Compound, System, Functional, Remark, "Trap energy above the o-HfO2 valence band maximum, 0/-1 transition [eV]"
O vacancy with 2 F atoms added near the interface between orthorhombic HfO2(100) and amorphous SiO2, "0.7 Å from interface 1, on the orthorhombic HfO2 side", TASK, one site in one model; one charge is only metastable; includes a wider rearrangement of the stack; the same calculation in HSE06 missed its lab check, 6.48